r2SCAN meta-GGA gives the (111) face of RhFe2Ge in F-43m a surface energy σ of 1.79 J/m2. r2SCAN meta-GGA predicts that the (0001) face of Rh3La5Se2 in R-3m has a surface energy σ of 0.82 J/m2. r2SCAN meta-GGA predicts that the (01-11) face of barium iodate in P-3 has a surface energy σ of 0.24 J/m2. DFT (PBEsol) gives the (110) face of Ru2Fe3Nb2Ti3Sb5 in Imm2 a surface energy σ of 1.92 J/m2.